{"formula": "the gas-phase dissociation AlHEt2⁻ → AlEt2 + H⁻", "xc": "ωB97M-V//ωB97X-D3(BJ)", "remark": "not checked against measurements; the ion is at best metastable", "dissociation energy at 0 K [eV]": 2.90}
{"formula": "gas-phase fragmentation [Ta(CF3)Cl4]⁺ → [TaCl4]⁺ + CF3", "xc": "ωB97M-V//ωB97X-D3(BJ)", "remark": "not checked against measurements", "dissociation energy at 0 K [eV]": 0.22}
{"formula": "the gas-phase dissociation BiOF⁺ → BiF + O⁺", "xc": "ωB97M-V//ωB97X-D3(BJ)", "remark": "not checked against measurements", "dissociation energy at 0 K [eV]": 7.42}
{"formula": "ReOCl3⁺ formation from gaseous ReO2Cl3⁺ by neutral loss of O", "xc": "ωB97M-V//ωB97X-D3(BJ)", "remark": "not checked against measurements", "dissociation energy at 0 K [eV]": 2.79}
{"formula": "the gas-phase dissociation Ba(OH)2⁺ → Ba(OH) + OH⁺", "xc": "ωB97M-V//ωB97X-D3(BJ)", "remark": "not checked against measurements", "dissociation energy at 0 K [eV]": 9.46}
{"formula": "B(PH3)⁺ formation from gaseous BCl(PH3)⁺ by neutral loss of Cl", "xc": "ωB97M-V//ωB97X-D3(BJ)", "remark": "not checked against measurements", "dissociation energy at 0 K [eV]": 4.56}
{"formula": "the gas-phase dissociation Ta(OMe)⁺ → Ta⁺ + OCH3", "xc": "ωB97M-V//ωB97X-D3(BJ)", "remark": "not checked against measurements; a ground state's spin is unsure; an atom's spin-orbit lowering may be too small", "dissociation energy at 0 K [eV]": 5.28}
{"formula": "gas-phase dissociation Hf(OEt)2⁺ → Hf(OEt)⁺ + OEt", "xc": "ωB97M-V//ωB97X-D3(BJ)", "remark": "not checked against measurements; a structure keeps a stray imaginary mode", "dissociation energy at 0 K [eV]": 4.91}
{"formula": "gas-phase fragmentation [MoBr(CO)]⁺ → [MoBr]⁺ + CO", "xc": "ωB97M-V//ωB97X-D3(BJ)", "remark": "not checked against measurements", "dissociation energy at 0 K [eV]": 1.37}
{"formula": "gas-phase dissociation SiCl(NMe2)2⁻ → SiCl(NMe2) + NMe2⁻", "xc": "ωB97M-V//ωB97X-D3(BJ)", "remark": "not checked against measurements", "dissociation energy at 0 K [eV]": 3.07}
{"formula": "gas-phase dissociation As(vinyl)3⁺ → As(vinyl)2 + C2H3⁺", "xc": "ωB97M-V//ωB97X-D3(BJ)", "remark": "not checked against measurements", "dissociation energy at 0 K [eV]": 3.45}
{"formula": "gas-phase unimolecular decomposition of the P2H4 cation to PH2PH + H⁺", "case": "parent molecule: diphosphane", "xc": "ωB97M-V//ωB97X-D3(BJ)", "remark": "not checked against measurements", "dissociation energy at 0 K [eV]": 7.99}
{"formula": "breakup of the free negative ion IrOF2⁻ into IrF2 and O⁻ fragments", "xc": "ωB97M-V//ωB97X-D3(BJ)", "remark": "not checked against measurements; unsure, as CCSD(T) disagrees; includes a large, rough spin-orbit shift", "dissociation energy at 0 K [eV]": 5.36}
{"formula": "the gas-phase dissociation Hf(OMe)4(PH3)⁺ (rearranged) → Hf(OMe)4⁺ + PH3", "xc": "ωB97M-V//ωB97X-D3(BJ)", "remark": "not checked against measurements", "dissociation energy at 0 K [eV]": 1.57}
{"formula": "gas-phase reaction Hf(NH2)3⁻ → Hf(NH2)2⁻ + NH2", "xc": "ωB97M-V//ωB97X-D3(BJ)", "remark": "not checked against measurements", "dissociation energy at 0 K [eV]": 4.41}
{"formula": "gas-phase dissociation SiCpCl⁺ → SiCp⁺ + Cl", "xc": "ωB97M-V//ωB97X-D3(BJ)", "remark": "not checked against measurements", "dissociation energy at 0 K [eV]": 1.29}